Computed values

formula; space group; functional; linear specific heat coefficient [mJ/(mol K²)]
WReB; Ima2, orthorhombic; PBEsol with the coupling to phonons; 6.21